r2SCAN predicts that GaCd2CuTe4(101) surface (space group #82) has a surface energy γ of 0.43 J m⁻².
r2SCAN+rVV10 predicts that BiAcLi (space group #129) has an elastic shear modulus of 28 GPa and a Young modulus of 69 GPa.
HSE06 gives ErSm3O6 (space group #206) (remark: 4f levels left out) a calculated minimum direct band gap of 5.11 eV.
r2SCAN predicts that CsCl-type GaRu(110) surface has a r²SCAN adsorption energy of F of -0.139 eV.
r2SCAN gives Ti2BN (space group #63) a cell volume per atom of 10.1 Å³ per atom.
r2SCAN gives Chevrel-phase Mo6PbS8(10-11) surface a surface energy γ of 0.44 J m⁻².
HSE06 gives InAl2N3 (space group Cmc21) a calculated minimum direct band gap of 3.54 eV and a calculated band gap with SOC of 3.54 eV.
PBEsol gives ZrScN2 (space group #123) a bulk modulus K of 245 GPa.
r2SCAN+rVV10 predicts that Pr2Sn2O7 (space group Fd-3m) (remark: 4f levels left out) has a calculated electronic band gap of 3.53 eV.
r2SCAN gives Ca5Si3(103) surface (space group #140) a surface energy γ of 0.93 J m⁻².
r2SCAN gives a H_i center in Pt3NiSi4 (space group #11) a H–host binding energy for a single guest atom of -1.23 eV, a volume change on inserting one H atom of 4.1 Å3 and a difference in total cell magnetic moment (with minus without one interstitial H atom) of 0.00 μ_B.
G0W0 from r2SCAN predicts that ScY5N6 (space group #12) (atoms: as cut) has a calculated E_g^G₀W₀ of 1.12 eV.
r2SCAN predicts that AlMoZr (space group #38) has a magnetic moment of 0.00 μ_B/atom.
band alignment (HSE06, as a correction to r2SCAN) gives the (100) surface of ZrSi2O6 (space group C2/c) (against: InP) a HSE06 conduction band offset relative to InP of 1.37 eV, an E_v(InP) − E_v at the HSE06 level of 4.06 eV and a HSE06 min(CBO, VBO) vs. InP of 1.37 eV.
r2SCAN+rVV10 gives Sc5Te8 (space group #12) a formation energy from the elements of -1.36 eV per atom.
r2SCAN predicts that ZnLa2Si (space group #11) has a density ρ of 5.74 g/cc, a formation energy ΔE_cp relative to the most competing phases of 15 meV per atom, a cohesive energy of 4.09 eV per atom and a total DOS at the Fermi energy of 0.56 per eV per atom.
HSE06 predicts that Ti3PbO7 (space group #11) has a calculated minimum direct band gap of 3.67 eV and a calculated band gap with SOC of 3.33 eV.
r2SCAN+rVV10 predicts that Pd3GeP16F48 (space group #160) (remark: the magnetic order is undecided) has a magnetic moment of 0.03 μ_B/atom.
an optimally tuned hybrid gives λ-PrBO3 (remark: 4f levels left out) a calculated electronic band gap of 7.62 eV.
r2SCAN gives a neutral V_N center in Zr4HfN5 (space group #87) a net moment change per monovacancy (ΔM_vac) of 0.00 μ_B.
r2SCAN gives Cu3LaSe3(11-22) surface (space group #162) a surface energy γ of 0.42 J m⁻².
HSE06, as a correction to r2SCAN+rVV10 predicts that the (010) surface of Cu2CdSiS4 (space group Pc) has an ionization energy of the lowest-energy surface (HSE06) of 5.85 eV and a depth of the HSE06 conduction band minimum below the vacuum level of 3.31 eV.
r2SCAN+rVV10 gives Cd2Sb3Br (space group #15) a cell volume per atom of 32.2 Å³ per atom.
RPBE predicts that Ti3MoGa2 (space group P-3m1) (slab: large) has a H adsorption energy minus OH adsorption energy (RPBE) of 0.98 eV.